hybrid DFT (HSE06) run on theta-Al2O3 (C2/m), Mg on Al's site next to Mg on Al's site, charge +1, spin 3/2, on the Al site with 4 O at a mean 1.77 Å and the Al site with 6 O at a mean 1.93 Å, about C1 symmetry, nucleus: O with 3 Al at 1.79 to 1.97 Å, 4.74 Å from the atom with the most spin finished: p-projected spin magnetization within the atom's PAW sphere = 0.255 electrons
hybrid DFT (HSE06) run on hexagonal La2O3 (P-3m1), vacancy–Ge complex (v(O)–Ge(La)), charge 0, spin 1/2, on the O site with 4 La at a mean 2.39 Å, about Cs symmetry, nucleus: O with 1 Ge at 1.91 Å and 3 La at 2.49 to 2.64 Å, 1.91 Å from the atom with the most spin, mean of 2 alike (remark: this charge is never the stable one) finished: p-projected spin magnetization within the atom's PAW sphere = 0.032 electrons
hybrid DFT (HSE06) run on monoclinic Ga2O3, Mg–Fe complex (Mg(Ga)–Fe(Ga)), charge 0, spin 2, on the Ga site with 6 O at a mean 2.00 Å and the Ga site with 6 O at a mean 2.00 Å, about C1 symmetry, nucleus: O with 2 Ga at 1.83 to 1.84 Å and 1 Fe at 1.97 Å, 1.97 Å from the atom with the most spin finished: p-projected spin magnetization within the atom's PAW sphere = 0.107 electrons
hybrid DFT (HSE06) run on tetragonal rutile SnO2, H–Ga complex (H(i)–Ga(Sn)), charge +1, spin 1/2, about C1 symmetry, nucleus: O with 2 Sn at 2.18 Å, 1 Ga at 2.25 Å and 1 H at 2.45 Å, with the most spin finished: p-projected spin magnetization within the atom's PAW sphere = 0.722 electrons
hybrid DFT (HSE06) run on HfO2 (Pca21), Mg on Hf's site next to Mg on Hf's site, charge -1, spin 1/2, about C1 symmetry, nucleus: O with 3 Hf at 2.12 to 2.21 Å and 1 Mg at 2.16 Å, 2.99 Å from the atom with the most spin (remark: this charge is never the stable one; the electron may be partly the host's own) finished: p-projected spin magnetization within the atom's PAW sphere = 0.017 electrons
hybrid DFT (HSE06) run on cubic Y2O3 (Ia-3), N on O's site next to a vacancy of Y, charge 0, spin 1, on the Y site with 6 O at a mean 2.28 Å, about C1 symmetry, nucleus: N with 1 O at 1.26 Å and 2 Y at 2.70 to 2.75 Å, part of the defect and with the most spin finished: p-projected spin magnetization within the atom's PAW sphere = 0.867 electrons
hybrid DFT (HSE06) run on alpha-quartz SiO2 (P3221), Cu–Hf complex (Cu(i)–Hf(Si)), charge +2, spin 1/2, about C1 symmetry, nucleus: O with 1 Si at 1.65 Å, 1 Hf at 2.00 Å and 1 Cu at 2.08 Å, 2.08 Å from the atom with the most spin finished: p-projected spin magnetization within the atom's PAW sphere = 0.048 electrons
hybrid DFT (HSE06) run on monoclinic ZrO2 (P21/c), substitutional Tc on the Zr site (Tc(Zr)), charge +1, spin 1, about C1 symmetry, nucleus: O with 1 Tc at 2.13 Å, 3 Zr at 2.20 to 2.31 Å and 1 O at 2.42 Å, 2.13 Å from the atom with the most spin finished: p-projected spin magnetization within the atom's PAW sphere = -0.015 electrons
hybrid DFT (HSE06) run on AlN, O–Ge complex (O(N)–Ge(Al)), charge -1, spin 1/2, about C1 symmetry, nucleus: N with 3 Al at 1.82 to 1.84 Å, 2.33 Å from the atom with the most spin (remark: this charge is never the stable one) finished: p-projected spin magnetization within the atom's PAW sphere = 0.078 electrons
hybrid DFT (HSE06) run on hafnon (HfSiO4), H–Al complex (H(i)–Al(Si)), charge -1, spin 1/2, about C1 symmetry, nucleus: O with 1 Si at 1.64 Å and 2 Hf at 2.10 to 2.32 Å, 1.92 Å from the atom with the most spin (remark: this charge is never the stable one) finished: p-projected spin magnetization within the atom's PAW sphere = 0.098 electrons
hybrid DFT (HSE06) run on BN (F-43m), C on N's site next to Si on B's site, charge +1, spin 1/2, about C3v symmetry, nucleus: N with 4 B at 1.56 to 1.58 Å, 2.43 Å from the atom with the most spin, mean of 3 alike (remark: probably depends on the cell's size) finished: p-projected spin magnetization within the atom's PAW sphere = 0.057 electrons
hybrid DFT (HSE06) run on HfZrO4 (Pc), Al on Zr's site next to La on Zr's site, polar orthorhombic phase, Hf and Zr in alternate (001) planes, charge -1, spin 1/2, about C1 symmetry, nucleus: O with 1 Al at 1.87 Å, 1 O at 2.09 Å, 1 Hf at 2.12 Å and 1 La at 2.46 Å, 2.09 Å from the atom with the most spin (remark: this charge is never the stable one) finished: p-projected spin magnetization within the atom's PAW sphere = 0.380 electrons
hybrid DFT (HSE06) run on tetragonal GeO2, substitutional Ru on the Ge site (Ru(Ge)), charge +1, spin 3/2, about D2h symmetry, nucleus: O with 3 Ge at 1.88 to 1.91 Å, 3.45 Å from the atom with the most spin, mean of 4 alike finished: p-projected spin magnetization within the atom's PAW sphere = 0.011 electrons
hybrid DFT (HSE06) run on sinoite (Si2N2O), substitutional Ni on the Si site (Ni(Si)), charge 0, spin 2, about C1 symmetry, nucleus: O with 1 Si at 1.60 Å and 1 Ni at 1.77 Å, 1.77 Å from the atom with the most spin finished: p-projected spin magnetization within the atom's PAW sphere = 0.185 electrons
hybrid DFT (HSE06) run on MgO, substitutional Fe on the Mg site (Fe(Mg)), charge +2, spin 2, about D4h symmetry, nucleus: O with 1 Fe at 2.09 Å and 5 Mg at 2.11 to 2.16 Å, 2.09 Å from the atom with the most spin, mean of 2 alike finished: p-projected spin magnetization within the atom's PAW sphere = 0.118 electrons
hybrid DFT (HSE06) run on GaN, Ga–Cd complex (Ga(i)–Cd(Ga)), charge +1, spin 1/2, about Cs symmetry, nucleus: N with 4 Ga at 1.94 to 1.97 Å, 2.79 Å from the atom with the most spin (remark: this charge is never the stable one) finished: p-projected spin magnetization within the atom's PAW sphere = 0.038 electrons